First-principles data

Calculations on LuSbSe [I4/mmm] with r2SCAN-L yield a volume of 24.5 Å³ per atom. Calculations on TiRh₄Al₃ [I4/mmm] with r2SCAN yield a density of states within about 0.2 eV of the Fermi level of 0.584 states/eV per atom.